Crystal & Case & Functional & Remark & Result \\
\hline
CH2CCH2* → CH2CCH* + H* on Mo(111) & - & rev-vdW-DF2 & this method missed its lab check & Ea from the adsorbed reactant 0.25 eV; transition-state energy referenced to the vapor-phase reactant -2.39 eV \\
the reaction RuO4* → RuO3* + O* on Ru(0001) precovered with 9.8 O per nm² & 1.02 nm² cell & RPBE//rev-vdW-DF2 & the saddle has no imaginary mode on a rigid slab; the layer rearranges into a higher form than its reference, and a lower one may exist & Ea from the adsorbed reactant 0.35 eV; reverse barrier referenced to the products adsorbed separately 1.18 eV; transition-state energy referenced to the vapor-phase reactant -0.19 eV \\